First-principles data

a study of an altermagnet's splitting in HSE06 (with r2SCAN's k-mesh correction) predicts that FFeH2O2 (C2, monoclinic) has a HSE06-calculated average altermagnetic (AM) splitting of opposite-spin bands of 0.046 eV.

DFT-r2SCAN predicts that Ca3Ga2Ru2Si4 (Immm, orthorhombic) has a cohesive energy of 4.57 eV atom⁻¹ and a D(EF) of 0.375 per eV per atom.